DFT results

Calculations on Zr2AgB3 (No. 166) (compare: mixture) with RPBE against the same mixture relaxed again yield a RPBE formation energy with respect to the mixture of competing phases of 31 meV per atom.
With RPBE against the same mixture relaxed again, we obtain for YPt4In (No. 216) (compare: mixture) a RPBE formation energy with respect to the mixture of competing phases of 23 meV per atom.
With RPBE against the same mixture relaxed again, we obtain for TaOs2 (I41/amd) (compare: mixture) a RPBE formation energy with respect to the mixture of competing phases of 18 meV per atom.
With RPBE against the same mixture relaxed again, we obtain for AlSi4C4N (No. 156) (compare: mixture) a RPBE formation energy with respect to the mixture of competing phases of 24 meV per atom.